DFT-r2SCAN gives the recoil ejection of H from the surface of hydroxylated MgO(111), with 13.1 bridging OH per nm² (kick along the outward normal to the H atom, which has 1 H-O bond to the surface and is outermost, 0.91 nm² cell at 0 K) (remark: not checked against measurements) an energy to remove a neutral H atom to infinity without relaxation of 5.34 eV.

RPBE on r2SCAN geometries gives the recoil ejection of SiF3 from the surface of rearranged amorphous SiO₂ with OH, then modified by adding 5.5 HF per nm² (SiF₃ launched as a whole along the outward normal, its Si having 2 bonds to surface O and lying 1.77 Å below the outermost atom, 1.45 nm² surface cell, T = 0 K) (remark: not checked against measurements; a learned potential made the glass) a ΔE for removal of neutral SiF₃ to infinity (all atoms frozen) of 8.03 eV.

r2SCAN+rVV10 on r2SCAN geometries predicts that the recoil ejection of Al from the surface of pristine Al(110) after an uptake of 1.1 O atoms nm⁻² (Al kicked along the outward surface normal, bonded to the surface by 6 Al-Al and 1 Al-O bonds, 0.43 Å beneath the topmost atom, 0.90 nm² supercell, T = 0 K) (remark: the same calculation in r2SCAN missed its lab check on differences between elements' cohesive energies) has an energy to remove a neutral Al atom to infinity without relaxation of 4.83 eV.

r2SCAN+rVV10 on r2SCAN geometries gives the recoil ejection of O from the surface of fluorinated rutile SnO2(110), with 4.7 terminal F and 4.7 bridging F per nm² (O bonded to 3 Sn atoms of the slab and 2.02 Å lower than the highest atom, initial velocity along the outward normal, 1.29 nm² supercell, T = 0 K) (remark: not checked against measurements) an energy to remove a neutral O atom to infinity without relaxation of 7.30 eV.